Simulation summary

La4AsSeS2 in P2/m, No. 10 was studied in r2SCAN+rVV10, where its field gradient Vzz (As) equals -0.64 ×10²¹ V/m², its field gradient's asymmetry (As) equals 0.91, its quadrupole coupling size (As) equals 4.78 MHz, its highest NQR line (As) equals 2.70 MHz, its field gradient Vzz (Se) equals -1.36 ×10²¹ V/m² and its field gradient's asymmetry (Se) equals 0.60.

Within r2SCAN with spin–orbit coupling, K2GeF4 in Cmcm, No. 63 is found to have a valence spin splitting of 0.00 meV, a valence spin splitting coefficient α of 0.00 eV Å, a conduction spin splitting of 0.00 meV and a conduction spin splitting coefficient α of 0.00 eV Å.

Within HSE06, the terbium osmium bromide Tb4OsBr4 in C2/c, No. 15 (remark: 4f levels left out) is found to have a calculated least direct gap of 1.25 eV, a calculated band gap with spin-orbit coupling of 1.08 eV and a calculated least direct gap with spin-orbit coupling of 1.12 eV.

ErPtGe2 in Immm was studied in r2SCAN, where its mean Bader charge (Er) equals 1.68 e, its mean Bader charge (Pt) equals -1.39 e and its mean Bader charge (Ge) equals -0.15 e.

Within r2SCAN, Ti2IrAl3 in P63/mmc is found to have an absorption of a small sphere in water (400 to 700 nm) of 16 μm²/μm³ and an absorption of a small sphere in water (700 to 1350 nm) of 4.6 μm²/μm³.

the Fe-Ni-Rh-Ga compound FeNiRh4Ga2 in P4/mmm, No. 123 was studied in r2SCAN, where its interband ε2 (3 eV) equals 16 and its interband ε2 (5 eV) equals 5.9.

the In-Sn-Bi compound In4Sn4Bi3 in P-1, No. 2 was studied in r2SCAN+rVV10, where its mean Bader basin volume (In) equals 25.9 Å³, its mean Bader basin volume (Sn) equals 28.2 Å³ and its mean Bader basin volume (Bi) equals 31.8 Å³.

the lithium iridium hydride Li3Ir2H9 in P6_3/mmc, No. 194 was studied in r2SCAN, where its formation energy equals -0.35 eV/atom.